DFT results

Task: estimate the r2SCAN + Boltzmann transport result for Cl/Ru(11-20) (hcp Ru) at 3.8 Cl atoms/nm² after random deposition and annealing (arithmetic mean, n = 2 samples, simulation cell 80 Å² in area) (remark: this method missed its lab check; the samples are probably one ordered structure).
Answer: surface diffuseness 1 − p (0 = fully specular) 0.778, excess resistivity × film thickness per surface, thick-film limit, mean over current directions 5.99 μΩ cm nm, one surface's contribution to (ρ − ρ0)d in a thick film with current along [0001] 3.13 μΩ cm nm and one surface's contribution to (ρ − ρ0)d in a thick film with current along [1-100] 8.86 μΩ cm nm

Q: What does r²SCAN give for a Ge dangling bond bonded to two Si atoms and one Ge atom near the interface between SiO2 and fully relaxed Si0.75Ge0.25(001) (1.4 Å into the Si0.75Ge0.25 from interface 1, Fermi level at the VBM of Si0.75Ge0.25, against H2 molecules) (remark: one site in one model; not checked against measurements)?
A: The defect formation energy with the hydrogen-passivated site as the starting structure, charge +1 is 0.86 eV, the defect formation energy with the hydrogen-passivated site as the starting structure, charge 0 is 0.74 eV and the defect formation energy with the hydrogen-passivated site as the starting structure, charge -1 is 1.28 eV.

Task: estimate the HSE result for a Cu-on-Hf substitution in m-hafnium dioxide (charge -1, spin 1, about C1 symmetry, nucleus: O with 3 Hf at 2.13 to 2.22 Å and 1 Cu at 2.15 Å, 2.15 Å from the atom with the most spin) (remark: the ground state is unsure).
Answer: p-projected spin magnetization within the atom's PAW sphere 0.090 electrons

Q: What does r2SCAN-D4//PBE0-D3(BJ) give for the gas-phase reaction Zr(N(CH3)2)4 → Zr(CH3NCH2)(N(CH3)2)2 + HN(CH3)2 (remark: not checked against measurements)?
A: The ΔrH(298 K) is 230.4 kJ/mol.